Calculated properties

SrRuOsO6 (space group P312) by DFT-r2SCAN (remark: without LO-TO splitting) → ω_max(Γ) 655 cm-1